First-principles data

AuScTe₂ in I4̄2d by DFT-r2SCAN → volume per atom 33.1 Å³ per atom
ScPdPtZn in F4̄3m by DFT-HSE06 (remark: doubtful: the cell is unstable against strain in DFT) → C11 129.3 GPa, C12 147.0 GPa, C44 62.97 GPa
AlAsO₄ (aluminum arsenate) in Cmcm by DFT-r2SCAN → effective mass of electrons 0.41 mₑ
L10 iron platinum by DFT (LDA) (remark: without LO-TO splitting) → maximum zone-center phonon frequency (no LO-TO splitting) 244 cm-1